- shorted capacitor of monoclinic (P21/c) ZrO2 (001) between RuAl(110) electrodes, 8 cation planes thick, clamped to the polar phase's lattice, twofold axis a along the polar phase's long axis, CsCl-type RuAl strained to fit the film, abrupt single-domain model, at the narrower of its two interfaces: r2SCAN+rVV10 (remark: not checked against measurements) interfacial Zr–Ru contact density (Zr in the film, Ru in the electrode) 13.8 per nm², shortest contact distance between film Zr and electrode Ru atoms 2.66 Å, average contact length d$_{avg}$ from zirconium in the film to ruthenium in the electrode 3.18 Å, interfacial Zr–Al contact density (Zr in the film, Al in the electrode) 13.8 per nm², shortest contact distance between film Zr and electrode Al atoms 2.88 Å, average contact length d$_{avg}$ from zirconium in the film to aluminum in the electrode 3.24 Å